{"compound": "theta-Al2O3", "space_group": "C2/m", "system": "Hf on Al's site next to Si on Al's site, in its lowest form at each charge", "method": "DD-r²SCAN", "remark": "not checked against measurements", "algebraically smallest eigenvalue of Pij, the elastic dipole tensor, in the 0 charge state (positive if the crystal expands) [eV]": 9.6, "middle principal value of the elastic dipole tensor Pij at q = 0 (positive = expands the crystal) [eV]": 17.6, "largest principal value of the elastic dipole tensor in charge state 0 (positive for lattice expansion) [eV]": 31.0}
{"compound": "monoclinic hafnium(IV) oxide", "system": "sulfur dopant on an oxygen site neighboring a sulfur dopant on an oxygen site (S_O–S_O), in its lowest form at each charge", "method": "HSE", "remark": "not checked against measurements", "algebraically smallest eigenvalue of Pij, the elastic dipole tensor, in the 0 charge state (positive if the crystal expands) [eV]": -2.7, "middle principal value of the elastic dipole tensor Pij at q = 0 (positive = expands the crystal) [eV]": 20.5, "largest principal value of the elastic dipole tensor in charge state 0 (positive for lattice expansion) [eV]": 32.6}
{"compound": "rhombohedral perovskite lanthanum aluminium oxide", "system": "arsenic interstitial defect (As_i), in the lowest form on its migration path", "method": "HSE", "remark": "rough, as the host's stress is far from linear; depends on the cell's size; a rival form or path lies close; not checked against measurements", "lowest eigenvalue of the elastic dipole tensor in charge state -1, with the Fermi level at the VBM (positive for lattice expansion) [eV]": 34.4, "intermediate principal value of the elastic dipole tensor (positive = expansive) for charge state -1, Fermi level at the VBM [eV]": 39.4, "largest eigenvalue of the defect force-dipole tensor at charge -1, with the Fermi level at the valence band edge (positive when the defect expands the lattice) [eV]": 54.4}
{"compound": "HfZrO4", "space_group": "Pc", "system": "Ga on Hf's site next to N on O's site, an ordered alloy, in its lowest form at each charge", "method": "HSE", "remark": "not checked against measurements", "lowest eigenvalue of the elastic dipole tensor in charge state +2, with the Fermi level at the VBM (positive for lattice expansion) [eV]": -3.1, "intermediate principal value of the elastic dipole tensor (positive = expansive) for charge state +2, Fermi level at the VBM [eV]": 5.4, "largest eigenvalue of the defect force-dipole tensor at charge +2, with the Fermi level at the valence band edge (positive when the defect expands the lattice) [eV]": 10.2}
{"compound": "elemental silicon", "system": "platinum at a substitutional site neighboring a lithium interstitial defect (Pt_Si–Li_i), in its lowest form at each charge", "method": "r²SCAN", "remark": "the spin is unsure", "algebraically smallest eigenvalue of Pij, the elastic dipole tensor, in the 0 charge state (positive if the crystal expands) [eV]": -3.5, "middle principal value of the elastic dipole tensor Pij at q = 0 (positive = expands the crystal) [eV]": 2.0, "largest principal value of the elastic dipole tensor in charge state 0 (positive for lattice expansion) [eV]": 9.6}
{"compound": "monoclinic zirconium(IV) oxide", "space_group": "P21/c", "system": "nitrogen dopant on an oxygen site neighboring a titanium dopant on a zirconium site (N_O–Ti_Zr), in its lowest form at each charge", "method": "r²SCAN", "remark": "not checked against measurements", "lowest eigenvalue of the elastic dipole tensor in charge state -1, with the Fermi level at the VBM (positive for lattice expansion) [eV]": -9.0, "intermediate principal value of the elastic dipole tensor (positive = expansive) for charge state -1, Fermi level at the VBM [eV]": -3.3, "largest eigenvalue of the defect force-dipole tensor at charge -1, with the Fermi level at the valence band edge (positive when the defect expands the lattice) [eV]": -1.4}
{"compound": "diamond (carbon)", "system": "aluminum at a substitutional site neighboring nitrogen at a substitutional site (Al_C–N_C), in its lowest form at each charge", "method": "HSE", "lowest eigenvalue of the elastic dipole tensor in charge state -1, with the Fermi level at the VBM (positive for lattice expansion) [eV]": 23.2, "intermediate principal value of the elastic dipole tensor (positive = expansive) for charge state -1, Fermi level at the VBM [eV]": 27.2, "largest eigenvalue of the defect force-dipole tensor at charge -1, with the Fermi level at the valence band edge (positive when the defect expands the lattice) [eV]": 49.0}
{"compound": "beta-gallium sesquioxide", "space_group": "C2/m", "system": "silicon dopant on a gallium site neighboring a zinc dopant on a gallium site (Si_Ga–Zn_Ga), in its lowest form at each charge", "method": "HSE", "remark": "the supercell may bias an open shell's anisotropy; not checked against measurements", "lowest eigenvalue of the elastic dipole tensor in charge state +1, with the Fermi level at the VBM (positive for lattice expansion) [eV]": -5.0, "intermediate principal value of the elastic dipole tensor (positive = expansive) for charge state +1, Fermi level at the VBM [eV]": -0.3, "largest eigenvalue of the defect force-dipole tensor at charge +1, with the Fermi level at the valence band edge (positive when the defect expands the lattice) [eV]": 2.1}
{"compound": "wurtzite ZnO", "space_group": "P63mc", "system": "Li on Zn's site next to Na on Zn's site, in its lowest form at each charge", "method": "HSE", "remark": "not checked against measurements", "lowest eigenvalue of the elastic dipole tensor in charge state -1, with the Fermi level at the VBM (positive for lattice expansion) [eV]": 2.2, "intermediate principal value of the elastic dipole tensor (positive = expansive) for charge state -1, Fermi level at the VBM [eV]": 3.4, "largest eigenvalue of the defect force-dipole tensor at charge -1, with the Fermi level at the valence band edge (positive when the defect expands the lattice) [eV]": 3.8}
{"compound": "α-quartz silicon(IV) oxide", "space_group": "P3221", "system": "carbon dopant on a silicon site neighboring a germanium dopant on a silicon site (C_Si–Ge_Si), in its lowest form at each charge", "method": "DD-r²SCAN", "remark": "not checked against measurements", "algebraically smallest eigenvalue of Pij, the elastic dipole tensor, in the 0 charge state (positive if the crystal expands) [eV]": -9.6, "middle principal value of the elastic dipole tensor Pij at q = 0 (positive = expands the crystal) [eV]": -7.1, "largest principal value of the elastic dipole tensor in charge state 0 (positive for lattice expansion) [eV]": -2.8}
{"compound": "4H-carborundum", "space_group": "P63mc", "system": "carbon-on-silicon antisite defect neighboring a carbon-on-silicon antisite defect (C_Si–C_Si), in its lowest form at each charge", "method": "r²SCAN", "remark": "not checked against measurements", "lowest eigenvalue of the elastic dipole tensor in charge state +1, with the Fermi level at the VBM (positive for lattice expansion) [eV]": -30.0, "intermediate principal value of the elastic dipole tensor (positive = expansive) for charge state +1, Fermi level at the VBM [eV]": -24.8, "largest eigenvalue of the defect force-dipole tensor at charge +1, with the Fermi level at the valence band edge (positive when the defect expands the lattice) [eV]": -10.0}
{"compound": "cubic yttrium sesquioxide", "system": "calcium dopant on an yttrium site neighboring a hydrogen interstitial defect (Ca_Y–H_i), in its lowest form at each charge", "method": "HSEsol", "remark": "the supercell may bias an open shell's anisotropy; not checked against measurements", "lowest eigenvalue of the elastic dipole tensor in charge state +1, with the Fermi level at the VBM (positive for lattice expansion) [eV]": 3.3, "intermediate principal value of the elastic dipole tensor (positive = expansive) for charge state +1, Fermi level at the VBM [eV]": 3.6, "largest eigenvalue of the defect force-dipole tensor at charge +1, with the Fermi level at the valence band edge (positive when the defect expands the lattice) [eV]": 9.4}
{"compound": "cubic boron monoarsenide", "space_group": "F-43m", "system": "bromine interstitial defect (Br_i), in the lowest form on its migration path", "method": "r²SCAN", "remark": "not checked against measurements", "lowest eigenvalue of the elastic dipole tensor in charge state +1, with the Fermi level at the VBM (positive for lattice expansion) [eV]": 11.2, "intermediate principal value of the elastic dipole tensor (positive = expansive) for charge state +1, Fermi level at the VBM [eV]": 15.9, "largest eigenvalue of the defect force-dipole tensor at charge +1, with the Fermi level at the valence band edge (positive when the defect expands the lattice) [eV]": 51.6}
{"compound": "argutite (germanium(IV) oxide)", "system": "chromium dopant on a germanium site (Cr_Ge), in its lowest form at each charge", "method": "HSE", "remark": "the supercell may bias an open shell's anisotropy; not checked against measurements", "lowest eigenvalue of the elastic dipole tensor in charge state -1, with the Fermi level at the VBM (positive for lattice expansion) [eV]": 2.0, "intermediate principal value of the elastic dipole tensor (positive = expansive) for charge state -1, Fermi level at the VBM [eV]": 6.8, "largest eigenvalue of the defect force-dipole tensor at charge -1, with the Fermi level at the valence band edge (positive when the defect expands the lattice) [eV]": 7.2}
{"compound": "gallium mononitride", "system": "boron dopant on a gallium site neighboring a sulfur dopant on a nitrogen site (B_Ga–S_N), in its lowest form at each charge", "method": "r²SCAN", "remark": "not checked against measurements", "lowest eigenvalue of the elastic dipole tensor in charge state +1, with the Fermi level at the VBM (positive for lattice expansion) [eV]": -3.4, "intermediate principal value of the elastic dipole tensor (positive = expansive) for charge state +1, Fermi level at the VBM [eV]": -1.3, "largest eigenvalue of the defect force-dipole tensor at charge +1, with the Fermi level at the valence band edge (positive when the defect expands the lattice) [eV]": 5.8}
{"compound": "Cu2O", "space_group": "Pn-3m", "system": "interstitial Ni, in the lowest form on its migration path", "method": "HSE", "remark": "a rival form or path lies close; the supercell may bias an open shell's anisotropy; not checked against measurements", "lowest eigenvalue of the elastic dipole tensor in charge state +1, with the Fermi level at the VBM (positive for lattice expansion) [eV]": 7.8, "intermediate principal value of the elastic dipole tensor (positive = expansive) for charge state +1, Fermi level at the VBM [eV]": 8.1, "largest eigenvalue of the defect force-dipole tensor at charge +1, with the Fermi level at the valence band edge (positive when the defect expands the lattice) [eV]": 8.3}
{"compound": "sinoite (disilicon dinitride oxide)", "system": "boron dopant on a silicon site neighboring a boron dopant on a silicon site (B_Si–B_Si), in its lowest form at each charge", "method": "DD-r²SCAN", "remark": "the supercell may bias an open shell's anisotropy; not checked against measurements", "lowest eigenvalue of the elastic dipole tensor in charge state -1, with the Fermi level at the VBM (positive for lattice expansion) [eV]": -17.1, "intermediate principal value of the elastic dipole tensor (positive = expansive) for charge state -1, Fermi level at the VBM [eV]": -14.1, "largest eigenvalue of the defect force-dipole tensor at charge -1, with the Fermi level at the valence band edge (positive when the defect expands the lattice) [eV]": -13.0}
{"compound": "zircon-type hafnium(IV) silicate", "system": "aluminum dopant on a silicon site neighboring a fluorine dopant on an oxygen site (Al_Si–F_O), in its lowest form at each charge", "method": "HSE", "remark": "the supercell may bias an open shell's anisotropy; not checked against measurements", "lowest eigenvalue of the elastic dipole tensor in charge state +1, with the Fermi level at the VBM (positive for lattice expansion) [eV]": 4.9, "intermediate principal value of the elastic dipole tensor (positive = expansive) for charge state +1, Fermi level at the VBM [eV]": 6.2, "largest eigenvalue of the defect force-dipole tensor at charge +1, with the Fermi level at the valence band edge (positive when the defect expands the lattice) [eV]": 13.1}
{"compound": "aluminium nitride", "system": "carbon dopant on a nitrogen site neighboring an yttrium dopant on an aluminum site (C_N–Y_Al), in its lowest form at each charge", "method": "HSE", "remark": "the pair may not be bound; not checked against measurements", "lowest eigenvalue of the elastic dipole tensor in charge state -1, with the Fermi level at the VBM (positive for lattice expansion) [eV]": 7.3, "intermediate principal value of the elastic dipole tensor (positive = expansive) for charge state -1, Fermi level at the VBM [eV]": 30.0, "largest eigenvalue of the defect force-dipole tensor at charge -1, with the Fermi level at the valence band edge (positive when the defect expands the lattice) [eV]": 30.0}
{"compound": "wurtzite beryllium monoxide", "system": "boron dopant on a beryllium site neighboring a fluorine dopant on an oxygen site (B_Be–F_O), in its lowest form at each charge", "method": "r²SCAN", "remark": "not checked against measurements", "algebraically smallest eigenvalue of Pij, the elastic dipole tensor, in the 0 charge state (positive if the crystal expands) [eV]": -1.6, "middle principal value of the elastic dipole tensor Pij at q = 0 (positive = expands the crystal) [eV]": 4.1, "largest principal value of the elastic dipole tensor in charge state 0 (positive for lattice expansion) [eV]": 19.8}
{"compound": "gallium monophosphide", "system": "vanadium dopant on a gallium site, in its lowest form at each charge", "method": "HSE", "remark": "not checked against measurements", "lowest eigenvalue of the elastic dipole tensor in charge state -1, with the Fermi level at the VBM (positive for lattice expansion) [eV]": 0.8, "intermediate principal value of the elastic dipole tensor (positive = expansive) for charge state -1, Fermi level at the VBM [eV]": 0.8, "largest eigenvalue of the defect force-dipole tensor at charge -1, with the Fermi level at the valence band edge (positive when the defect expands the lattice) [eV]": 4.4}
{"compound": "germanium", "system": "bismuth at a substitutional site neighboring a monovacancy (Bi_Ge–v_Ge), in its lowest form at each charge", "method": "HSE", "algebraically smallest eigenvalue of Pij, the elastic dipole tensor, in the 0 charge state (positive if the crystal expands) [eV]": -5.5, "middle principal value of the elastic dipole tensor Pij at q = 0 (positive = expands the crystal) [eV]": -0.3, "largest principal value of the elastic dipole tensor in charge state 0 (positive for lattice expansion) [eV]": 0.7}
{"compound": "rutile SnO2", "space_group": "P42/mnm", "system": "Pt on Sn's site, in its lowest form at each charge", "method": "DD-r²SCAN", "remark": "not checked against measurements", "algebraically smallest eigenvalue of Pij, the elastic dipole tensor, in the 0 charge state (positive if the crystal expands) [eV]": -5.7, "middle principal value of the elastic dipole tensor Pij at q = 0 (positive = expands the crystal) [eV]": -4.7, "largest principal value of the elastic dipole tensor in charge state 0 (positive for lattice expansion) [eV]": -4.3}
{"compound": "boron nitride", "space_group": "F-43m", "system": "carbon dopant on a nitrogen site neighboring a carbon dopant on a nitrogen site (C_N–C_N), in its lowest form at each charge", "method": "r²SCAN", "remark": "not checked against measurements", "lowest eigenvalue of the elastic dipole tensor in charge state +1, with the Fermi level at the VBM (positive for lattice expansion) [eV]": -1.2, "intermediate principal value of the elastic dipole tensor (positive = expansive) for charge state +1, Fermi level at the VBM [eV]": 15.1, "largest eigenvalue of the defect force-dipole tensor at charge +1, with the Fermi level at the valence band edge (positive when the defect expands the lattice) [eV]": 16.0}